Computed values

amorphous gallium tin tungsten hafnium oxide (Ga₀.₅Sn₀.₂₇W₀.₁₄Hf₀.₀₉O₁.₈₉)
functional: r²SCAN with HSE06's shift
remark: a learned potential made the glass
calculated Tauc gap energy ET: 3.88 eV
RI at 633 nm: 2.001

amorphous silicon calcium aluminum titanium oxide (Si₀.₅₇Ca₀.₁₇Al₀.₁₄Ti₀.₁₂O₁.₇₆)
functional: r²SCAN+rVV10
remark: a learned potential made the glass
dens.: 2.650 g/cm3
Young's modulus: 73.0 GPa
avg. CN of cations: 4.49
average bond length: 1.861 Å
per-atom formation energy: -3.12 eV per atom

amorphous Te-S-Ge-Ga (31 at.% S, 18 at.% Ge and 16 at.% Ga, balance Te)
functional: r²SCAN+rVV10
remark: a learned potential made the glass
dens.: 4.545 g/cm3
Young's modulus: 27.3 GPa
CN_avg: 2.83
average bond length: 2.469 Å
per-atom formation energy: -0.258 eV per atom

amorphous tin indium tungsten oxide (Sn₀.₈In₀.₁₂W₀.₀₈O₂.₀₂)
functional: r²SCAN
remark: a learned potential made the glass
static dielectric constant: 15.0

amorphous HfAlON (25.8 at.% Hf, 13.9 at.% Al, 36.2 at.% O and 24.1 at.% N)
functional: r²SCAN
remark: a learned potential made the glass
static dielectric constant: 18.8

amorphous SiYAlON (15.4 at.% Si, 12.3 at.% Y, 10.8 at.% Al, 53.5 at.% O and 8 at.% N)
functional: r²SCAN
remark: a learned potential made the glass
static dielectric constant: 10.6

amorphous SiBON (21.8 at.% Si, 15.8 at.% B, 52.4 at.% O and 10 at.% N)
functional: r²SCAN with HSE06's shift
remark: a learned potential made the glass
calculated Tauc gap energy ET: 5.57 eV
RI at 633 nm: 1.552

amorphous lanthanum hafnium tantalum oxide (La₀.₅Hf₀.₂₇Ta₀.₂₃O₁.₈₆₅)
functional: r²SCAN+rVV10
remark: a learned potential made the glass
dens.: 7.362 g/cm3
Young's modulus: 99.7 GPa
avg. CN of cations: 6.54
average bond length: 2.290 Å
per-atom formation energy: -3.61 eV per atom

amorphous indium tin tungsten oxide (In₀.₅₈Sn₀.₃₆W₀.₀₆O₁.₇₇)
functional: r²SCAN with HSE06's shift
remark: a learned potential made the glass
RI at 633 nm: 2.098

amorphous hafnium tantalum oxide (Hf₀.₇Ta₀.₃O₂.₁₅)
functional: r²SCAN
remark: a learned potential made the glass
static dielectric constant: 18.3

amorphous Si:H (22 at.% H, mass density 1.962 g cm⁻³)
functional: r²SCAN+rVV10
remark: a learned potential made the glass
Young's modulus: 74.9 GPa
CN_avg: 4.00
average bond length: 2.359 Å
per-atom formation energy: 0.221 eV per atom
calculated pressure: -0.22 GPa

amorphous Al30Hf26Y25Sr19 oxide
functional: r²SCAN
remark: a learned potential made the glass
static dielectric constant: 14.4